Computed values

YNbO4 (#13) by r²SCAN (remark: doubtful: it includes the strain energy of another functional's geometry) => E_f -3.52 eV atom⁻¹
MgZn3O4 (Cm) by r²SCAN => E_f -1.98 eV atom⁻¹
BN (#187) by LDA => E_f -1.53 eV atom⁻¹ [measured: BN (phase not stated): formation enthalpy = -252.4 kJ/mol, or -1.308 eV/atom (298 K)]
CdSiBi2 (#122) by PBEsol => E_f 0.25 eV atom⁻¹
Ir2PdNiSi4 (#6) by LDA => E_f -0.67 eV atom⁻¹
GaAl2PAs2 (#8) by r²SCAN => E_f -0.60 eV atom⁻¹
WGeSi (#107) by PET-OMAD-S (machine-learned potential) => E_f -0.22 eV atom⁻¹
YSc2N3 (#123) by vdW-DF-C09 (remark: doubtful: it includes the strain energy of another functional's geometry) => E_f -2.30 eV atom⁻¹